First-principles data

compound; space group; case; functional; remark; result
hexagonal lanthana; -; complex formed by a hafnium dopant on a lanthanum site and a nitrogen dopant on an oxygen site, minimum-energy configuration at every charge state; DFT (r2SCAN); "its two charges lie on unlike sites or axes; not checked against measurements"; "transition level above valence band (+3/0) 1.32 eV; pressure coefficient of the transition level's height above the valence band (+3/0) -14 meV/GPa; pressure coefficient of the transition level's depth below the conduction band (+3/0) 16 meV/GPa"
α-Al2O3; R-3c; Cl on O's site next to Ge on Al's site, charge -1, spin 1/2, about C1 symmetry, nucleus: Al with 6 O at 1.87 to 2.06 Å, 2.82 Å from the atom with the most spin; hybrid DFT (HSE06); the isotropic part lacks core polarization; "isotropic ²⁷Al hyperfine coupling a 45.8 MHz; axial ²⁷Al hyperfine coupling b (A∥ = a + 2b) 5.72 MHz"
amorphous In-Zn oxide (In:Zn = 1:2); -; "O atom (bonded to 2 In and 3 Zn; 2.96 Å from the defect) at interstitial H (charge -1; as H on metal; nearest metals Zn at 1.6 Å, Zn at 1.7 Å, In at 2.8 Å, Zn at 2.8 Å and Zn at 3.3 Å)"; DFT (r2SCAN); "not checked against measurements; a learned potential made the glass; usually not the lowest form at this charge; without the cell's charged background, about 0.2 eV higher per unit of positive charge; with the core hole its sign may differ"; "initial-state O 1s binding-energy shift (relative to its element's mean in the defect-free film) 0.12 eV; initial-state O 1s binding-energy shift (relative to the same atom without the defect) -0.24 eV"
antipolar orthorhombic (Pbca) ZrO2; -; clamped to the polar phase's (101) plane at -2% biaxial strain, in its own lowest orientation; r2SCAN+rVV10; -; "mean Bader charge of Zr 2.69 e; mean Bader charge of O -1.34 e"
(101) surface of α-cristobalite SiO₂ with 4.9 Q³ silanols/nm²; -; "band of the O-H stretch of weakly hydrogen-bonded OH bonded to Si (the higher in wavenumber of 2 such; 2 modes per cell) at the reacting site before the step O-H* + HfCp(NMe2)3 → O-Hf(C5H5)(NMe2)2* + HNMe2, cell area 1.6 nm²"; DFT (PBEsol); -; mean length of the stretching bonds 0.979 Å
amorphous In-Ga-O with In:Ga = 1:5; -; "Ga atom (bonded to 4 O; 3.22 Å from the defect) at an O vacancy holding one H (charge +1; as H on metal; the missing O was bonded to 1 In and 2 Ga; nearest metals Ga at 1.6 Å, In at 2.3 Å, Ga at 2.7 Å, Ga at 2.9 Å and Ga at 3.2 Å)"; LAK on r2SCAN geometries; "such values missed their lab check; a learned potential made the glass; includes a lasting rearrangement of the glass; the sign means little, as η is near 1"; quadrupole coupling C_Q of ⁷¹Ga -17.5 MHz
β-ZrF4(100); -; ligand transfer F* + SiBr4 → Br* + SiFBr3, which hands Br to a top Zr atom (originally bonded to 6 F), 1.54 nm² cell; r2SCAN+rVV10; "not checked against measurements; the product has a lower form"; "reaction energy (from the separated reactants to the separated products) 0.03 eV; desorption energy of the gaseous product 0.75 eV"
Sb monomer at a close-packed step on W(110); -; -; RPBE; the same calculation in r2SCAN+rVV10 missed its lab check on barriers; "hopping barrier on the upper terrace 0.622 eV; hopping barrier along the step's foot 0.469 eV; barrier for descending the step by a hop, from its upper edge 0.687 eV; Ehrlich-Schwoebel barrier by a hop (descent saddle less terrace saddle) 0.311 eV; barrier for descending the step by exchange, from its upper edge 1.587 eV; Ehrlich-Schwoebel barrier by exchange (descent saddle less terrace saddle) 1.211 eV"
La dopant on the Hf site at the 180° (010) domain wall in orthorhombic Pca2_1 HfO₂; -; polar layers in register with the tetragonal pattern kept, -2% biaxial strain normal to the polar axis, -1 charge state, defect at non-polar parent-cell coordinates (0, 0, 0), one defect per 52 Å² wall area; r2SCAN on r2SCAN+rVV10 geometries; "not checked against measurements; the wall slides freely from some places; uncorrected for its images' field, which can attract the wall"; binding energy to the wall (positive if they attract) 0.346 eV
zinc-blende Si₀.₅Ge₀.₅; -; zinc dopant on a silicon site, an ordered alloy, charge 0, spin 1, about C3v symmetry, nucleus: Ge with 1 Zn at 2.37 Å and 3 Si at 2.39 Å, 3.99 Å from the atom with the most spin; hybrid DFT (HSE06); probably depends on the cell's size; "net spin on the atom (in its Voronoi cell) 0.012 electrons; net s spin on the atom (in its PAW sphere) -0.002 electrons; net p spin on the atom (in its PAW sphere) 0.007 electrons; net d spin on the atom (in its PAW sphere) 0.004 electrons"
O vacancy in the interfacial region between Al₂O₃ and the As-terminated GaAs(001) substrate; -; in amorphous Al₂O₃, 1.8 Å from interface 1, where the upper (001) face of GaAs, terminated by As, meets Al₂O₃; DFT (r2SCAN); "one site in one model; one charge is only metastable; the glass itself may hold the carrier; the same calculation in HSE06 missed its lab check"; transition level above valence band of GaAs (0/-1) 1.24 eV
Zr diffusion along the coincidence-site-lattice interface between Cu(111) and Ru(0001); -; 13:12 coincidence cell, rotation angle 16.1°, Ru strained by -2.7% and -2.7%; DFT (PBEsol); "the same calculation in r2SCAN missed its lab check; an idealized interface"; "migration barrier of the pair of substitutional Zr and a vacancy on Cu sites (along [-101]) 1.10 eV; migration barrier of the pair of substitutional Zr and a vacancy on Cu sites (along [1-21]) 1.10 eV"
4H-silicon carbide; P6₃mc, #186; complex formed by a sulfur dopant on a carbon site and a carbon interstitial, hexagonal C site, spin moment 0 μB in charge state 0 and 1 μB in charge state -1; DD-r2SCAN; it has rearranged away from the named sites; "mass-weighted displacement ΔQ between the charge states (0/-1) 1.14 amu^½ Å; largest displacement of an atom between the charge states (0/-1) 0.14 Å"
Rh(hfac)(CO)2 adsorbed on Rh(211) precovered with 5.6 CO per nm²; -; 1.78 nm² cell, hfac: hexafluoroacetylacetonate; rev-vdW-DF2; "this method missed its lab check on clean surfaces; it binds differently on the clean surface"; change in adsorption energy from the clean surface (positive if weaker) 1.41 eV
indium(III) phosphide; F4̄3m, #216; ordered alloy with Ge substituting for 1 of 8 In atoms, neutral In₇GeP₈ supercell, space group F4̄3m, uniaxial tension along [111], all other stress components relaxed; DFT (r2SCAN); -; "transverse strain (perpendicular to the load and to [1-10], at 1% tensile strain) -0.3 %; transverse strain (perpendicular to the load and to [1-10], at 2.5% tensile strain) -0.7 %; transverse strain (perpendicular to the load and to [1-10], at 5% tensile strain) -1.3 %; transverse strain (perpendicular to the load and to [1-10], at 7.5% tensile strain) -1.8 %; transverse strain (perpendicular to the load and to [1-10], at 10% tensile strain) -2.2 %; transverse strain (perpendicular to the load and to [1-10], at 12.5% tensile strain) -2.6 %"
the reaction Al(CH3CH(CH2)CH3)3* → Al(CH3CH(CH2)CH3)2* + CH3CH(CH2)CH3* on Al-terminated RuAl(100) precovered with 1.9 acac per nm²; -; 1.61 nm² cell, acac: acetylacetonate; harmonic transition-state theory on RPBE//rev-vdW-DF2; "the barrier may be too high, as the path starts above the reactants' lowest state; any barrier to entering the layer is left out; only an estimate, as no saddle converged; may be too fast, as any rise to the separated fragments isn't counted"; log10 of the reaction probability per collision from the gas (300 °C, if the layer doesn't block it) -32.4